First-principles data

[DD-PBE0 on HSE06 geometries] cubic diamond (C), Al_C–Sn_C, charge 0, spin 1/2, about Cs symmetry, nucleus: C with 4 C at 1.52 to 1.55 Å, 4.19 Å from the atom with the most spin: A_iso(¹³C) = 14.4 MHz, dipolar ¹³C hyperfine coupling constant T (A∥ = a_iso + 2T) = 1.15 MHz, site spin magnetisation (Voronoi-cell integration) = 0.010 electrons
[PBEsol on HSE06 geometries] 4H-SiC (P63mc, #186), Ga_Si–Ti_Si, 4H polytype, charge 0, spin 1/2, on the hexagonal site of Si and the quasi-cubic site of Si, about Cs symmetry, nucleus: C with 4 Si at 1.87 to 1.89 Å, 2.99 Å from the atom with the most spin, mean of 2 alike (remark: probably depends on the cell's size): A_iso(¹³C) = 1.39 MHz, dipolar ¹³C hyperfine coupling constant T (A∥ = a_iso + 2T) = 2.54 MHz, site spin magnetisation (Voronoi-cell integration) = 0.023 electrons